Ir2 Sn1 Te6 (space group C2/m)
functional: r²SCAN+rVV10
distance between the nearest iridium and tellurium atoms: 2.66 Å
distance between the nearest tin and tellurium atoms: 2.93 Å

Na4Ac3NpS8 (space group R-3m)
functional: r²SCAN+rVV10
distance between the nearest neptunium and sulfur atoms: 2.86 Å
distance between the nearest actinium and sulfur atoms: 2.96 Å
distance between the nearest sodium and sulfur atoms: 2.97 Å

PbAcO2F (space group P21/m)
functional: r²SCAN
distance between the nearest lead and oxygen atoms: 2.32 Å
distance between the nearest actinium and oxygen atoms: 2.47 Å
distance between the nearest actinium and fluorine atoms: 2.61 Å

Ag1 Cu1 In1 (space group Ima2)
functional: r²SCAN
NN Cu–Cu separation: 2.60 Å
distance between the nearest copper and indium atoms: 2.70 Å
distance between the nearest copper and silver atoms: 2.72 Å

Rb2CuHgBr5 (space group Cmc21)
functional: r²SCAN+rVV10
distance between the nearest copper and bromine atoms: 2.37 Å
distance between the nearest mercury and bromine atoms: 2.68 Å
distance between the nearest rubidium and bromine atoms: 3.30 Å

Ba2 Ga1 Ge1 Pt6 (space group R-3m)
functional: r²SCAN
distance between the nearest platinum and germanium atoms: 2.46 Å
distance between the nearest platinum and gallium atoms: 2.54 Å
distance between the nearest barium and platinum atoms: 3.26 Å

Au1 Mg2 Pd5 (space group Pbam)
functional: r²SCAN
distance between the nearest magnesium and palladium atoms: 2.75 Å
distance between the nearest palladium and gold atoms: 2.79 Å

O3 Pb1 Ti1 (space group R-3)
functional: r²SCAN
distance between the nearest titanium and oxygen atoms: 1.95 Å
distance between the nearest lead and oxygen atoms: 2.23 Å

Cs1 O5 P1 Te1 (space group P-1)
functional: r²SCAN
distance between the nearest phosphorus and oxygen atoms: 1.49 Å
distance between the nearest tellurium and oxygen atoms: 1.88 Å
distance between the nearest cesium and oxygen atoms: 2.94 Å

C₁₂H₁₂HgN₆O₈ (space group P-1)
functional: r²SCAN+rVV10
distance between the nearest nitrogen and hydrogen atoms: 1.02 Å
distance between the nearest carbon and hydrogen atoms: 1.08 Å
distance between the nearest carbon and oxygen atoms: 1.24 Å
distance between the nearest oxygen and nitrogen atoms: 1.25 Å
distance between the nearest carbon and nitrogen atoms: 1.32 Å
distance between the nearest mercury and nitrogen atoms: 2.22 Å

Cu1 Sb2 Ti5 (space group I4/mcm)
functional: r²SCAN
NN Cu–Cu separation: 2.56 Å
NN Ti–Ti separation: 2.56 Å
distance between the nearest titanium and copper atoms: 2.68 Å
distance between the nearest titanium and antimony atoms: 2.74 Å

Ca1 In1 Pd1 Rh1 (space group F-43m)
functional: r²SCAN
distance between the nearest calcium and palladium atoms: 2.87 Å
distance between the nearest calcium and rhodium atoms: 2.87 Å
distance between the nearest rhodium and indium atoms: 2.87 Å